First-principles data

We ran PET-OMat-S (machine-learned potential) on Ta9V3Nb2 (space group No. 1) and found that its V/N is 17 A^3/atom.
We ran GGA-PBEsol on AgBiOSe (space group No. 129) and found that its V/N is 18 A^3/atom.
When SrRh5P2 (space group No. 71) is calculated with GGA-PBEsol, the V/N is 15 A^3/atom.
We ran r²SCAN on MnNi3Te3Se (space group No. 160) and found that its V/N is 22 A^3/atom.